1. gas-phase silyl-transfer TS leading from the reactants MoOCl<sub>3</sub> and SiHCl<sub>3</sub> to the products MoO(SiCl<sub>3</sub>)Cl<sub>2</sub> and HCl, reaction path with 2S+1 = 2: ωB97X-D3(BJ) distance between the H and Cl atoms of the bond being made 1.48 Å, Mayer bond order of the incipient H···Cl bond 0.50
2. the reactant complex of the gas-phase reaction MoOF4 + cyclo[OSiH2OSiH2OSiH2] → MoO(OSiH2OSiH2OSiH2F)F3, singlet; second reactant: a molecular model of a siloxane ring of three Si; surface modeled: silica: r2SCAN-D4//ωB97X-D3(BJ) (remark: not checked against measurements) H − H(separated reactants) at 298 K -51.3 kJ/mol
3. the aqueous cleavage of the Al-O bond of Al(OH)F(H2O)-OAl(OH)2(H2O) (a cluster model of Al2O3) by HF with H3O⁺, 3 further explicit waters, etchant at 1 mol/L, its parts already together, a path on which the metal first binds the new group: r2SCAN-D4/SMD//B3LYP-D4 (remark: this method missed its lab check; includes the metal's uptake of water; the metal may hold too few waters; forms with a further bridge, which can be much lower, were left out) Gibbs free energy of the reactant complex relative to the separated reactants at 25 °C -83.6 kJ/mol, relative Gibbs energy of TS1 (Al-F bond forming and H transfer, 25 °C, separated reactants taken as zero) -32.7 kJ/mol, G<sub>rel</sub> of the intermediate after coordination of a new non-water ligand to the metal and before bond cleavage (25 °C, reference: separated reactants) -96.0 kJ/mol, free energy of the second transition state (Al–O bond breaking) relative to the isolated reactants at 25 °C -47.4 kJ/mol, Gibbs free energy of the product complex relative to the separated reactants at 25 °C -73.2 kJ/mol
4. hafnon (HfSiO<sub>4</sub>), phosphorus on the silicon site, charge 0, spin 1/2, about C2 symmetry, nucleus: O with 1 P at 1.60 Å and 2 Hf at 2.22 to 2.30 Å, 1.6 Å from the atom with the most spin, mean of 2 alike: DD-PBE0 on HSE06 geometries (remark: this charge is never the stable one) a<sub>iso</sub>(¹⁷O) -18.6 MHz, ¹⁷O dipolar hyperfine coupling T (A∥ = a<sub>iso</sub> + 2T) -4.19 MHz, e²qQ/h for ¹⁷O -5.97 MHz, spin density integrated over the atom's Voronoi cell 0.025 electrons
5. formation of [Bi(C<sub>2</sub>H<sub>3</sub>O<sub>2</sub>)(H<sub>2</sub>O)<sub>6</sub>]²⁺ and 2 H<sub>2</sub>O from [Bi(H<sub>2</sub>O)<sub>8</sub>]³⁺ and C<sub>2</sub>H<sub>3</sub>O<sub>2</sub>⁻ in aqueous solution, ligand, in any protonation state: acetate: DLPNO-CCSD(T)/CBS//B3LYP-D4 plus ωB97M-V/SMD solvation with no outer waters (remark: the same calculation in ωB97M-V/SMD missed its lab check; the method's mean absolute error on like measurements is 9.5 log units) lg K for complex formation at 25 °C 14.7
6. gaseous Ru(guan)2, guan: N,N'-diisopropyl-2-dimethylamidoguanidinato: PBE0-D3(BJ) broken-symmetry singlet–triplet energy difference, E(BS singlet) − E(triplet) 55.6 kJ/mol
7. gaseous POF2, name: difluorooxophosphorus: binary-encounter-Bethe (BEB) theory on Hartree-Fock orbitals with an ωB97M-V threshold (remark: not checked against measurements) total electron-impact ionization cross section Q<sub>ion</sub>(100 eV) 5.39 Å², total electron-impact ionization cross section Q<sub>ion</sub>(200 eV) 4.89 Å², total electron-impact ionization cross section Q<sub>ion</sub>(500 eV) 3.19 Å², total electron-impact ionization cross section Q<sub>ion</sub>(1000 eV) 2.02 Å²
8. amorphous multicomponent oxide with In, Ga and Zn cations in a mole ratio of 2:1:3, Zn atom (bonded to 4 O at 1.96 to 1.98 Å), non-defective cell, melt-quench realization 1: r2SCAN with semicore states (remark: such values missed their lab check; a learned potential made the glass) ⁶⁷Zn C_Q 34.9 MHz
9. adsorbate-free CoSi<sub>2</sub>(111) cut to expose an intact Si-Co-Si sandwich layer, O atom (in C2H3O; bonded to C, and to Si of the surface) of reacted acetic acid (split into C2H3O (on Co and Si) and OH (on Si)), areal coverage of 0.91 per square nanometer: PBEsol ΔSCF on r2SCAN+rVV10 geometries (remark: its lab check passed, but had no case like this; other products may be lower) O 1s binding energy (referenced to the Fermi level, calibrated to one measured line) 531.84 eV
10. pre-abstraction complex for ScCl<sub>3</sub> + CH<sub>3</sub> → ScCl<sub>2</sub> + CH<sub>3</sub>Cl (gas phase), doublet spin state: r2SCAN-D4//ωB97X-D3(BJ) (remark: not checked against measurements) H − H(separated reactants) at 298 K -54.2 kJ/mol
11. wurtzite AlN, aluminum vacancy complexed with a hydrogen interstitial, charge -1, spin 1/2, about Cs symmetry, nucleus: N with 4 Al at 1.89 to 1.90 Å, 2.88 Å from the atom with the most spin: DD-PBE0 on HSE06 geometries isotropic part of the nitrogen-14 hyperfine tensor 3.83 MHz, ¹⁴N dipolar HFCC A<sub>dip</sub> (A∥ = A<sub>iso</sub> + 2A_dip) 2.21 MHz, spin density integrated over the atom's Voronoi cell 0.037 electrons
12. electron-induced dipolar dissociation of gaseous MnO<sub>2</sub>Cl into Cl⁻ and MnO<sub>2</sub>⁺: PBE0-D3(BJ)//ωB97X-D3(BJ) (remark: not checked against measurements; the double hybrid and the other functionals disagree; a ground state's spin is unsure) thermochemical threshold at 0 K 9.95 eV
13. gas-phase dissociative electron attachment e⁻ + Mo(NtBu)(NH2)2 → Mo(NH2)2 + NtBu⁻: PBE0-D3(BJ)//ωB97X-D3(BJ) (remark: not checked against measurements; a ground state's spin is unsure) thermochemical threshold at 0 K 3.99 eV
14. electron-induced fragmentation of a free Ag(C<sub>2</sub>H<sub>4</sub>) molecule into a singly charged silver cation, neutral C<sub>2</sub>H<sub>4</sub> and 2 outgoing electrons: ωB97M-V//ωB97X-D3(BJ) (remark: not checked against measurements) thermochemical threshold at 0 K 7.35 eV
15. wurtzite Al<sub>0.75</sub>Sc<sub>0.25</sub>N doped with 8.33% B on the cation sites, (0001) film, +3% biaxial strain, one Al<sub>32</sub>Sc<sub>12</sub>B<sub>4</sub>N<sub>48</sub> SQS: r2SCAN+rVV10 (remark: not checked against measurements) low-frequency dielectric constant for E ⊥ c, clamped cell 10.10, κ<sub>33</sub> (static, fixed strain) 14.22
16. HfF4(100), reaction Hf* + 4 F* + 3 Si(CH3)3(OCH3)(g) → Hf vacancy + HfF(OCH3)3(g) + 3 SiF(CH3)3(g) at a top Hf atom (originally bonded to 6 F), 1.52 nm² cell: HSE06-D3(BJ)//r2SCAN+rVV10 (remark: r2SCAN+rVV10 missed its lab check on which materials etch) overall reaction energy per atom removed 2.88 eV
17. CH<sub>4</sub>/α-cristobalite SiO<sub>2</sub>(101), single-silanol density 4.9 nm⁻², molecularly adsorbed at 0.61 per nm²: r2SCAN+rVV10 net Bader charge of the adsorbate 0.01 e, ΔE<sub>vac</sub> on adsorption -0.09 eV
18. amorphous Si<sub>3</sub>N<sub>4</sub> with 4.3 NH<sub>2</sub> and 4.3 NH per 100 Å² of surface, reaction [C2H3O2]* + Ru(C6H6)(chd) → [C2H3O2]Ru(C6H6)* + chd (Ru(C6H6)(chd) = (benzene)(1,3-cyclohexadiene)ruthenium) at a full inhibitor layer of acetic acid (bound by AcOH + NH2* → C2H3O2* + NH3; 4.3 per nm²), 1.16 nm² surface unit cell: rev-vdW-DF2//r2SCAN+rVV10 (remark: not checked against measurements; from a constrained structure, not a true saddle; its edge-sharing tetrahedra may be unusually reactive; one patch of a glass that a learned potential made; the slab has a lower form; the true top may be higher) transition-state level, with the zero of energy at the separated reactants 2.82 eV, E<sub>TS</sub> − E<sub>IS</sub>, with the adsorbed state as initial state (IS) 3.53 eV
19. InGaZnO<sub>4</sub> (amorphous, low density, 5.24 g/cm³), O atom (bonded to 2 In and 2 Ga; to 1 In and 2 Ga without the defect; 2.41 Å from the defect) at interstitial H (charge -1; as H on metal; nearest metals Ga at 1.6 Å, Ga at 1.8 Å, Ga at 2.6 Å, Zn at 2.7 Å and Zn at 3.4 Å): r2SCAN (remark: such values missed their lab check; a learned potential made the glass; usually not the lowest form at this charge) oxygen-17 quadrupolar coupling C_Q -1.88 MHz, EFG tensor asymmetry 0.63
20. amorphous multicomponent oxide with In, Ga and Zn cations in a mole ratio of 3:1:1, O atom (bonded to 2 In, 1 Ga and 1 Zn; 3.69 Å from the defect) at an O vacancy (charge 0; the missing O was bonded to 2 In, 1 Ga and 1 Zn; nearest metals In at 1.4 Å, Ga at 1.7 Å, Zn at 2.5 Å, In at 2.5 Å and In at 3.7 Å): r2SCAN (remark: not checked against measurements; a learned potential made the glass; with the core hole its sign may differ) ΔE<sub>B</sub>(O 1s, initial state) with respect to the pristine-film O average 0.33 eV, initial-state chemical shift of the O 1s XPS binding energy from the same atom's defect-free value 0.10 eV
21. amorphous HfO<sub>2</sub> with 6.7×10¹⁴ OH/cm², reaction O-H* + HfCp(NMe2)3 → O-Hf(C5H5)(NMe2)2* + HNMe2 (HfCp(NMe2)3 = (cyclopentadienyl)tris(dimethylamido)hafnium) at a full inhibitor layer of trichloro(propyl)silane (bound by Si(nPr)Cl3 + H* → SiC3H7Cl2* + HCl; 2.5 per nm²), 1.19 nm² surface unit cell: rev-vdW-DF2//r2SCAN+rVV10 (remark: not checked against measurements; one patch of a glass that a learned potential made) energy of the separated products relative to the separated reactants 1.47 eV
22. aqueous cleavage of the Si-Si bond of SiH-Si under the dimer of a nine-atom cage cut from Si(100) and capped with H (a cluster model of silicon) by water, extra explicit H2O: 3, medium: pure water, mechanism: direct with no adduct: PBE0-D3(BJ)/SMD//B3LYP-D4 (remark: this method missed its lab check) Gibbs free energy of the reactant complex relative to the separated reactants at 25 °C 22.2 kJ/mol, Gibbs energy of the first transition state relative to the separated reactants (Si-O forms, Si-Si breaks and 2 H transfers, 25 °C) 127.3 kJ/mol, G(intermediate) − G(separated reactants) at 25 °C (bond broken, new group on the center) 104.7 kJ/mol, free energy at 25 °C of the second activated complex (2 hydrogen transfers) relative to the sum of the individual reactant free energies 101.4 kJ/mol, Gibbs free energy of the product complex relative to the separated reactants at 25 °C -16.5 kJ/mol
23. 180° domain wall on the (10-10) plane in wurtzite Al<sub>0.417</sub>In<sub>0.583</sub>N, IDB*-type inversion domain wall (zigzag), one random occupation of a 216-site cell: HSE06 on r2SCAN+rVV10 geometries (remark: not checked against measurements; the path didn't fully converge) mean barrier for sideways motion of the flat domain wall by one step 512 mJ/m²
24. rhombohedral AlF<sub>3</sub>, silicon interstitial: G0W0@r2SCAN + r2SCAN relaxation energies (remark: a lower state may be missing; the host's gap may be too narrow; not converged with the cell's size; not checked against measurements) trap level E<sub>t</sub> − E<sub>v</sub> (0/−) 10.61 eV, trap level E<sub>t</sub> − E<sub>v</sub> (−/2−) 11.54 eV